Calculated properties

| compound | symmetry | system | functional | remark | result |
|---|---|---|---|---|---|
| wurtzite Al<sub>0.67</sub>Sc<sub>0.33</sub>N co-doped with Mg (4.17% of cation sites) and Si (4.17% of cation sites) | - | cell and ions relaxed to zero stress, one Al<sub>28</sub>Sc<sub>16</sub>Si<sub>2</sub>Mg<sub>2</sub>N<sub>48</sub> SQS cell, single ferroelectric domain | r²SCAN | not checked against measurements | piezoelectric constant e33 2.36 C/m²; piezoelectric constant e31 -0.68 C/m²; piezoelectric constant e15 -0.24 C/m²; piezoelectric constant e31,f of a clamped film -2.14 C/m² |
| LaScO<sub>3</sub> with the perovskite structure | - | epitaxial (001) film at +2% misfit strain, P21/m symmetry, a<sub>pc</sub> ≤ b<sub>pc</sub>, single-domain state at 0 K, strain held fixed | r²SCAN+rVV10 with PBEsol's Born charges and ε∞ | not checked against measurements | permittivity between fields of ±1 MV/cm (normal to the film) 28.2; polarization induced by 1 MV/cm (normal to the film) 2.41 μC/cm²; energy density stored at 1 MV/cm (normal to the film) 1.20 J/cm³ |
| molybdenum monophosphide | P-6m2, #187 | free-standing 0.65 nm thick (11-20) film, number of atomic layers N = 4 | r²SCAN | - | relaxed interlayer spacing (layers 1 and 2 from the top) 1.543 Å; relaxed interlayer spacing (layers 2 and 3 from the top) 1.607 Å; relaxed interlayer spacing (layers 3 and 4 from the top) 1.543 Å |
| Si–Ge bond cleavage in Si(GeH<sub>3</sub>)F<sub>2</sub>-GeH<sub>3</sub> (a cluster model of SiGe) by F⁻ in aqueous solution | - | plus 3 explicit H2O, etchant conc. 1 M, proceeding associatively | ωB97M-V/SMD//B3LYP-D4 | this method missed its lab check | Gibbs energy of the reactant complex relative to the separated reactants (25 °C) 30.6 kJ/mol; Gibbs energy of the first intermediate relative to the separated reactants (adduct, 25 °C) -7.4 kJ/mol; Gibbs energy of the second transition state relative to the separated reactants (Si-Ge breaks, 25 °C) 32.6 kJ/mol; Gibbs energy of the second intermediate relative to the separated reactants (with the bond broken and a new group on the center, 25 °C) 23.8 kJ/mol; Gibbs energy of the third intermediate relative to the separated reactants (with the bond broken and a new group on the center, 25 °C) 16.3 kJ/mol; Gibbs energy of the fourth transition state relative to the separated reactants (2 H transfers, 25 °C) 17.5 kJ/mol |
| boron nitride | F-43m, #216 | N interstitial (N<sub>i</sub>), charge +1, spin 1, about D2d symmetry, nucleus: B with 4 N at 1.55 to 1.59 Å, 2.87 Å from the atom with the most spin, mean of 8 alike | r²SCAN on HSE06 geometries | in a test radical the isotropic part was over 25% off the all-electron value | isotropic ¹¹B hyperfine coupling a 0.05 MHz; axial ¹¹B hyperfine coupling b (A∥ = a + 2b) 0.74 MHz |
| gas-phase ion-pair formation e⁻ + ZrF4(NCMe) → ZrF4⁻ + MeCN⁺ + e⁻ | - | NCMe: acetonitrile | r²SCAN-D4//ωB97X-D3(BJ) | not checked against measurements | thermochemical threshold energy at 0 K 11.85 eV |
| V_O–2H complex near the interface of a-Al<sub>2</sub>O<sub>3</sub> on a-InGa<sub>3</sub>Zn<sub>2</sub>O<sub>8</sub> | - | distance from interface 1 into the amorphous InGa<sub>3</sub>Zn<sub>2</sub>O<sub>8</sub>: 4.9 Å | HISS | one site in one model; the glass itself may hold the carrier; the passivant doesn't stay bonded at the defect; includes a wider rearrangement of the stack; an unsure charge correction; the same calculation in HSE06 missed its lab check | transition level above valence band of amorphous InGa3Zn2O8 (+3/+2) 3.35 eV |
| monoclinic (P21/c) ZrO2 with Sr on 9.38% of the cation sites and compensating vacancies on 4.69% of the O sites | - | stress-free, one quasi-random Zr29Sr3O61 cell | r²SCAN | not checked against measurements | mean optical permittivity 4.64 |
| gas-phase dissociative electron attachment e⁻ + SiH2(NEt2)2 → SiH2(NEt2) + NEt2⁻ | - | - | r²SCAN-D4//ωB97X-D3(BJ) | not checked against measurements | thermochemical threshold energy at 0 K 2.95 eV |
| wurtzite Al<sub>0.75</sub>Sc<sub>0.25</sub>N doped with 8.33% La on the cation sites | - | (0001) film, ε<sub>xx</sub> = ε<sub>yy</sub> = +2%, single SQS cell (Al<sub>32</sub>Sc<sub>12</sub>La<sub>4</sub>N<sub>48</sub>) | r²SCAN | not checked against measurements | lattice constant a 3.362 Å; lattice constant c 5.000 Å |
| gas-phase dissociative electron attachment e⁻ + iPrNH2 → CH3CHNH2 + CH3⁻ | - | parent molecule: isopropylamine | r²SCAN-D4//ωB97X-D3(BJ) | not checked against measurements | thermochemical threshold energy at 0 K 3.23 eV |
| Co | P63/mmc | cleavage through a sheet of In on Co sites in the (0001) plane, 4.78 In per nm² or 1 per 4 primitive cells of the plane, neutral cell, cut between atomic planes 1.98 Å apart | RPBE on rescaled PBEsol geometries | not checked against measurements | relaxed work of separation (both faces together) 2.20 J/m² |